First-principles data

compound	space group	method	electron effective mass [m_e]
C4H4Cl6Ga2N2	P21/c	r2SCAN+rVV10	28.00